Simulation summary

crystal, space group, case, method, remark, result
gas-phase dissociation PtMe3(NH2) → PtMe3 + NH2, -, -, PBE0-D3(BJ)//ωB97X-D3(BJ), not checked against measurements, BDE(0 K) 2.49 eV
(101)-oriented alpha-cristobalite SiO₂ with 4.9 Q3 Si-OH surface sites per nm², -, "band of the O-H stretch of weakly hydrogen-bonded OH bonded to Si (the higher in wavenumber of 2 such; 2 modes per cell) at the reacting site before the step O-SiMe3* + ZrCl4 → O-ZrCl3* + SiMe3Cl (earlier: SiMe3(NMe2) binds at O-H and loses NMe2 as HNMe2), cell area 1.6 nm²", DFT-PBEsol, not checked against measurements, surface-normal component of the infrared intensity per cell 0.4 km/mol
sinoite (Si₂N₂O), -, "P_Si-F_O associate, charge -1, spin 1/2, about C1 symmetry, nucleus: Si with 1 O at 1.63 Å and 3 N at 1.71 to 1.75 Å, 3.09 Å from the atom with the most spin", r2SCAN on HSE06 geometries, this charge is never the stable one; the isotropic part lacks core polarization, isotropic ²⁹Si hyperfine parameter A_iso -92.3 MHz; anisotropic ²⁹Si hyperfine constant b (A∥ = a + 2b) -3.92 MHz
zinc-blende GaAs, F-43m, "Si on As's site next to a vacancy of As, charge 0, C1 symmetry, local vibrational mode: the 3rd highest of 3, mainly a stretch of Ga-Si", RPBE at r2SCAN's lattice, -, "ω_harm (64-site cell, 1 k-point) 349 cm⁻¹"